CoMnSe3 (C2/m, #12) | r²SCAN+rVV10 | volume: 18 Å³/atom
Ca2La2Cu3O8 (I4/mmm, #139) | r²SCAN+U | bulk modulus: 142 GPa
NbRuSb half-Heusler | DFT-r2SCAN | relative energy of the ZrBeSi-type form: 363 meV per atom
full-Heusler Co2MnAl(210) surface | DFT-r2SCAN | surface energy: 2.4 J/m2
YMgO (Cmce) | DFT-r2SCAN | bulk modulus: 59 GPa
LaTe2 (P4/nmm, #129), nonmagnetic calculation | r²SCAN+rVV10 | formation energy: -1.6 eV/atom
Sc2SbAs (R-3m, #166) | DFT-r2SCAN | volume: 23 Å³/atom
Fe2CH4S3 (Cmcm, #63) | DFT-HSE06 | calculated least direct gap: 2.12 eV